First-principles data

compound & space group & system & functional & remark & result \\
\hline
O_i near the a-Al$_{2}$O$_{3}$/a-InGa$_{3}$Zn$_{2}$O$_{8}$ interface & - & 1.2 Å into the amorphous Al2O3 from interface 2, bonded to 1 Ga + 1 O + 1 Zn at charge +2, bonded to 2 Al + 1 Zn at charge -2 & HISS & one site in one model; shallow levels aren't counted; includes a wider rearrangement of the stack; its depth differs with its charge & stable charge state q at E$_{F}$ = E$_{V}$ (amorphous InGa$_{3}$Zn$_{2}$O$_{8}$) 2 e; q at E$_{F}$ = E$_{CBM}$ of amorphous InGa$_{3}$Zn$_{2}$O$_{8}$ -2 e \\
bare Ir(111) & - & O atom (bonded to H and C, and to Ir of the surface) of intact adsorbed iPrOH, coverage 0.98 per nm² & r2SCAN ΔSCF on r2SCAN+rVV10 geometries & - & BE(O 1s) relative to the Fermi edge with single-line experimental calibration 532.54 eV \\
gaseous PH(OMe) & - & name: hydrido(methoxo)phosphorus & PBE0-D3(BJ)//ωB97X-D3(BJ) & not checked against measurements & VIE 8.27 eV; adiabatic ionization potential 8.01 eV; vertical EA 0.42 eV; adiabatic electron affinity (AEA) 0.74 eV; VDE of the anion 0.97 eV \\
gas-phase dissociation Mo(allyl)(CO)2 → Mo(allyl)(CO) + CO & - & - & B2GP-PLYP-D3(BJ)//ωB97X-D3(BJ) & not checked against measurements; a ground state's spin is unsure; spin-contaminated & BDE at 0 K 1.93 eV \\
Si–C acid hydrolysis by H$_{3}$O⁺(aq) in SiC or SiCO modeled as a Si(OH)$_{3}$-CH$_{2}$SiH$_{3}$ cluster & - & direct mechanism with no adduct intermediate, 6 additional explicit waters, etchant concentration 1 mol/L & PBE0-D3(BJ)/SMD//B3LYP-D4 & this method missed its lab check; the change with temperature is unreliable; probably too high, as the hydronium must stay beside the bond & log10 k (Eyring, per bond, k in s⁻¹, 80 °C, 1 M etchant) -10.6; log10 k (Eyring, per bond, k in s⁻¹, 160 °C, 1 M etchant) -8.0 \\
single W adatom on Ru(0001) covered by one pseudomorphic Pd layer & - & - & transition-state theory on PBEsol with r2SCAN+rVV10's prefactor & not checked against measurements; functionals disagree on its spin; the added element's arrangement is assumed; the prefactor is assumed, and may be tenfold off & exchange rate per path with a surface atom at 25 °C 0.00056 s⁻¹; exchange rate per path with a surface atom at 100 °C 0.74 s⁻¹; exchange rate per path with a surface atom at 250 °C 2700 s⁻¹; exchange rate per path with a surface atom at 400 °C 250000 s⁻¹ \\
Er-doped wurtzite AlN with Er on 16.7% of cation sites & - & σ = 0, Al$_{40}$Er$_{8}$N$_{48}$ SQS (one configuration), homogeneous P reversal, wurtzite → h-BN-like → inverted wurtzite & PBEsol & the same calculation in r2SCAN+rVV10 missed its lab check; real films switch at far lower fields & intrinsic coercive field for forward switching, from the steepest slope of the energy path 22.6 MV/cm; intrinsic coercive field from max. dE/dP along the path, backward switching 22.2 MV/cm \\
regular Al-O bond near the interface of Al2O3 on As-terminated In0.5Ga0.5As(001) & - & 1.0 Å into the amorphous Al2O3 from interface 1, the upper As-terminated (001) face of In0.5Ga0.5As against Al2O3, total charge 0, reaction: Al-O + H2O → Al-OH + H-O & HSE06 & one path at one site in one model; the bonds that change differ from those named; not checked against measurements & reverse energy barrier 2.69 eV \\
α-quartz SiO2 & P3221 & P on Si's site next to a vacancy of Si, charge 0, spin 1/2, about C1 symmetry, nucleus: P with 4 O at 1.45 to 1.58 Å, part of the defect, 3.87 Å from the atom with the most spin & HSE06 & the isotropic part lacks core polarization & smallest-magnitude principal value of the ³¹P hyperfine tensor -0.62 MHz; intermediate-magnitude principal value of the ³¹P hyperfine tensor -0.73 MHz; ³¹P HFC A$_{zz}$ (principal value of largest magnitude) 0.94 MHz \\
gas-phase ion-pair formation e⁻ + AlMe2(dmp) → AlMe(dmp)⁺ + CH3⁻ + e⁻ & - & dmp: 3-dimethylaminopropyl & PBE0-D3(BJ)//ωB97X-D3(BJ) & not checked against measurements & thermochemical threshold at 0 K 8.29 eV \\
Cu (copper) & Fm$\bar{3}$m, #225 & freestanding 0.62 nm thick membrane with (111) surface orientation, made, 3 atomic planes, ordered array of 9 O adatoms per nm² on the upper surface, at 300 K, current flow in the [10$\bar{1}$] direction & r2SCAN & not checked against measurements; magnetic here, unlike the bulk, perhaps spuriously; functionals differ widely on its moments & G$_{ball}$/W (ΔE$_{F}$ = -0.2 eV) 5.14 G₀/nm; G$_{ball}$/W (ΔE$_{F}$ = -0.1 eV) 5.24 G₀/nm; G$_{ball}$/W (ΔE$_{F}$ = +0.1 eV) 4.93 G₀/nm; G$_{ball}$/W (ΔE$_{F}$ = +0.2 eV) 5.17 G₀/nm \\
alpha-germanium(II) telluride & R3m, #160 & Re-on-Ge substitution & r2SCAN+rVV10 & - & shortest Re–Te bond length, q = +2 2.73 angstrom; magnitude of the Re displacement from its lattice site for defect charge +2 0.33 angstrom; shortest Re–Te bond length, q = +1 2.71 angstrom; magnitude of the Re displacement from its lattice site for defect charge +1 0.26 angstrom; shortest Re–Te bond length, q = 0 2.65 angstrom; magnitude of the Re displacement from its lattice site for defect charge 0 0.22 angstrom \\
hydroxylated m-ZrO$_{2}$($\bar{1}$11) with 4.5 bridging OH/nm² & - & reaction O-[C4H12NSi]* + Zr(NMe2)4 → O-Zr(NMe2)3* + [C4H12NSi]NMe2* (Zr(NMe2)4 = tetrakis(dimethylamido)zirconium) at a full inhibitor layer of bis(dimethylamino)dimethylsilane (bound by SiMe2(NMe2)2 + H* → SiC4H12N* + C2H7N; 2.3 per nm²), less one molecule per cell,, surface cell area 1.33 nm² & r2SCAN+rVV10 & an unconfirmed saddle & length of the reacting Si–N bond in the transition-state structure 1.90 angstrom; length of the reacting Zr–O bond in the transition-state structure 2.18 angstrom; length of the reacting Si–O bond in the transition-state structure 2.39 angstrom; length of the reacting Zr–N bond in the transition-state structure 2.43 angstrom \\
hydroxylated monoclinic HfO$_{2}$($\bar{1}$11) with 2.3 terminal and 2.3 bridging OH per nm², after adsorption of 6.1 HCl per nm² & - & removal of one surface atom as H2O(g), 1.31 nm² supercell & r2SCAN+rVV10 & not checked against measurements; an upper bound & lowest removal energy found among the sites, with any ligands supplied by the surface 0.89 eV \\
aqueous conversion of [Cu(C6H5O7)(OH)(H2O)]²⁻ (distorted square pyramidal, doublet, ligand bound by 1 alcohol OH and 2 carboxyl O, protonated at coordinated alcohol O) to [Cu(C6H5O7)(OH)(H2O)2]²⁻ (square pyramidal, doublet, ligand bound by 1 alcohol OH and 1 carboxyl O, protonated at coordinated alcohol O) & - & balanced by liquid water; ligand, in any protonation state: citrate & ωB97M-V/SMD//B3LYP-D4 with no outer waters & not checked against measurements & ΔG° at 25 °C 16.2 kJ mol⁻¹ \\
a-InGaZnO$_{4}$ & - & In atom (bonded to 6 O; to 5 O without the defect; 3.78 Å from the defect) at interstitial H (charge -1; as a hydroxyl; nearest metals In at 2.6 Å, Zn at 2.6 Å, Ga at 2.7 Å, Ga at 2.8 Å and In at 3.0 Å) & HSE06 on r2SCAN geometries & such values missed their lab check, which had only other elements; a learned potential made the glass; metals trap two of the electrons, and in HSE06 such forms are almost never as stable as charge +1; includes a lasting rearrangement of the glass & ¹¹⁵In quadrupolar coupling constant C_Q 302 MHz \\
CaF$_{2}$ (calcium difluoride) & Fm$\bar{3}$m, #225 & C1 (fluorite) structure, fully relaxed tensile deformation in the [110] direction & PBEsol & the same calculation in r2SCAN missed its lab check; in r2SCAN an instability sets in before the peak & ideal strength in tension (first peak of the true stress vs. strain curve) 11.6 GPa \\
nitrogen vacancy near the interface of (0001)-oriented GaN with Al$_{2}$O$_{3}$ & - & 6.1 Å into GaN from interface 2, N-face GaN (000$\bar{1}$) / Al$_{2}$O$_{3}$, 4-fold Ga coordination & TASK & one site in one model; not converged with the cell's size; the same calculation in HSE06 missed its lab check & Hubbard U of the defect level, U_eff, with q = +2 as the middle charge state -0.37 eV \\
gas-phase reaction ZrBr → Zr + Br & - & - & a collision-limit estimate on ωB97M(2)//PBE0-D3(BJ) & not checked against measurements; spin-orbit coupling is treated only roughly; a ground state's spin is unsure & log10 of an upper bound on the high-pressure rate constant in s⁻¹ at 200 °C -28.6; log10 of an upper bound on the high-pressure rate constant in s⁻¹ at 300 °C -21.1; log10 of an upper bound on the high-pressure rate constant in s⁻¹ at 400 °C -15.8 \\
hydrogenated amorphous silicon carbonitride (a-SiCN:H, 21 at.% H, Si$_{46}$N$_{32}$C$_{26}$H$_{28}$ cell) & - & reaction Si-C + HF → Si-F + H-C of one molecule with one Si-C bond, one 1.96 Å bond chosen for a low-energy saddle point, first shell 1 N + 3 C around the attacked Si and 4 Si around the leaving C, whose remaining bonds make angles of 85°, 110° and 132° with that bond & transition-state theory on r2SCAN+rVV10 & not checked against measurements; the glass is a bond-switching model; this glass's gap and easiest reactions may be those of defects; may be several orders of magnitude too high; no tunnelling or back reaction & log10 of the reaction rate constant k in s⁻¹ at 25 °C, starting from the molecular precursor state beside the bond -2.1; log10 per-bond rate (s⁻¹, equilibrated with 1 bar of gas, 25 °C) -2.1 \\
amorphous TiO2 & - & reaction Ti-O + HF → Ti-F + H-O of one molecule with one Ti-O bond, at one 1.88 Å bond picked for a low transition state, with the attacked Ti bonded to 6 O, and the leaving O to 3 Ti at angles of 94° and 131° to the bond & r2SCAN+rVV10 & a learned potential made the glass; the attacked bond doesn't fully break & calculated E$_{g}$ (supercell, Γ, product state) 2.97 eV \\
the aqueous conversion of [Ni(C6H8N3O2)(H2O)3]⁺ (octahedral, triplet, ligand bound by 1 amine N, 1 carboxyl O and 1 ring N, protonated at ring N) to [Ni(C6H8N3O2)(H2O)4]⁺ (octahedral, triplet, ligand bound by 1 amine N and 1 ring N, protonated at ring N) & - & balanced by liquid water; ligand, in any protonation state: L-histidinate & LC-ωPBE-D3(BJ)/SMD//B3LYP-D4 with no outer waters & not checked against measurements & ΔG° at 25 °C 23.1 kJ mol⁻¹ \\
cleavage of the In–N bond by HF in water for the In(OH)$_{2}$(H$_{2}$O)-NHIn(OH)$_{2}$(H$_{2}$O) cluster model of InN & - & 3 additional explicit H₂O, etchant at 1 mol L⁻¹, path starting with binding of the new group at the metal center & ωB97M-V/SMD//B3LYP-D4 & this method missed its lab check; includes the metal's uptake of water; the metal may hold too few waters; forms with a further bridge, which can be much lower, were left out & electronic energy change on forming the reactant complex from the isolated reactants -122.7 kJ mol⁻¹; relative electronic energy of TS1 (In–F bond forming, separated reactants = 0) -105.3 kJ mol⁻¹; electronic energy ΔE of the intact-bond intermediate with a new non-aqua ligand on the metal, measured from the isolated reactants -138.2 kJ mol⁻¹; ΔE(TS2, In–N cleavage + H transfer) vs. separated reactants -64.4 kJ mol⁻¹; electronic energy of the post-reactive complex measured from the reactants at infinite separation -129.4 kJ mol⁻¹ \\
pair of neutral Be and W atoms in vacuum & - & spin treatment: unrestricted, state: lowest found & scalar-relativistic CCSD(T) & unlike r2SCAN's & N$_{α}$ − N$_{β}$ at R = 0.25 Å 2; N$_{α}$ − N$_{β}$ at R = 0.3 Å 2; N$_{α}$ − N$_{β}$ at R = 0.35 Å 2 \\
Si2N2O & Cmc21 & C on N's site next to a vacancy of N, charge +3, spin 1/2, about C1 symmetry & HSE06 & - & total spin population on the C atoms 0.81 electrons; total spin population on the N atoms 0.08 electrons; total spin population on the O atoms 0.07 electrons; total spin population on the Si atoms 0.04 electrons \\
a-HfO$_{2}$-coated a-In$_{3}$GaZn$_{2}$O$_{8}$ & - & In atom (bonded to 5 O at 2.06 to 2.20 Å; 2.6 Å from the defect's centre; 3.2 Å into the amorphous In3GaZn2O8 from the interface) at N on O's site with added H (charge +3; spin moment 1 μB; 1.8 Å into the amorphous In3GaZn2O8 from the interface) in a stack & HSE06 ΔSCF & atoms' shifts narrowly missed their lab check; one small model of the interface; the mean of any spin-split line; includes a wider rearrangement of the stack; atoms move off their sites; a lower structure may be missing & In 3d binding energy shift relative to the average inside the defect-free amorphous In$_{3}$GaZn$_{2}$O$_{8}$ 0.52 eV \\
H atom transfer from adsorbed SiH$_{3}$N(CH$_{3}$)$_{2}$ to the Si-terminated Mo$_{3}$Si(110) surface, leaving SiH$_{2}$N(CH$_{3}$)$_{2}$* & - & - & rev-vdW-DF2 & - & r(Si···H) of the scissile bond in the transition structure 2.33 angstrom; magnitude of the imaginary frequency at the transition state in the rigid-slab approximation 465 cm^-1; net Bader charge of the adsorbate at the transition state -0.68 e; ΔE$_{ZPE}$‡ for the forward reaction -0.07 eV \\
TiO$_{2}$ (brookite, 8 f.u.) with Lu-for-Ti substitution (×2) and O vacancy (×1) & - & minimum-energy configuration among those examined, at zero applied stress & HSE06 on r2SCAN+rVV10 geometries & the same calculation in r2SCAN+rVV10 missed its lab check; the brookite cell is partly reconstructed; these methods wrongly put other TiO2 phases below rutile; the brookite cell's phonons weren't tested & energy relative to rutile -118.8 meV per formula unit \\
8-cation-layer α-Al$_{2}$O$_{3}$(01$\bar{1}$2) slab (corundum, R$\bar{3}$c) in vacuum & - & indexed with a = 4.8 Å, b = 4.8 Å, c = 13.0 Å, coverage of 1 HCl per 24 Å² on each surface & r2SCAN+rVV10 & not checked against measurements & surface stress f along the 4.75 Å cell axis (f > 0 for tension) 0.25 N/m; surface stress σ$_{s}$ perpendicular to the 4.75 Å cell vector (negative if compressive) 1.46 N/m; magnitude of the surface shear stress along the 4.75 Å cell edge 0.47 N/m \\
amorphous Si$_{3}$N$_{4}$ with F and NH surface densities of 4.3 and 4.3 nm⁻², respectively & - & etch step (*N)3SiF + HF(g) + HF(g) → (*N)2SiF2 + *NH + HF(g) (HF breaking the Si-N back bond, with a second HF as the proton's relay), cleavage of the 1.80 Å bond of the Si initially coordinated by F at 1.58 Å and N at 1.73, 1.77 and 1.80 Å, cell area 1.16 nm² & r2SCAN+rVV10 & one patch of a glass that a learned potential made; one site of one small amorphous model; the surface is metastable, as it has a lower form & calculated band gap of the thin slab before the reaction step, including surface states 4.04 eV; calculated transition-state bandgap of the thin slab with surface states 3.96 eV \\
pair of neutral He and Sr atoms in vacuum & - & lowest state found, E(AB) − E(A) − E(B) & scalar-relativistic MP2 & not checked against measurements & interaction energy at a separation of 0.07 Å 9116.7 eV; interaction energy at a separation of 0.1 Å 5342.6 eV; interaction energy at a separation of 0.125 Å 3714.3 eV; interaction energy at a separation of 0.15 Å 2695.9 eV; interaction energy at a separation of 0.2 Å 1556.4 eV; interaction energy at a separation of 0.25 Å 992.8 eV \\
atomic H adsorbed on Mo(110) precovered with 9.1 H per nm² & - & 1.75 nm² cell & rev-vdW-DF2 & - & minimum adsorbate–surface H–Mo distance 1.91 angstrom \\